Simulation summary

crystal, space group, method, remark, formation enthalpy [eV atom⁻¹]
monoclinic ZrSnS₂Se₂, "Cm, No. 8", rev-vdW-DF2, doubtful: it includes the strain energy of another functional's geometry, -0.92
orthorhombic Ti₂NbVN₄, "Pmmm, No. 47", DFT (PBE), -, -1.31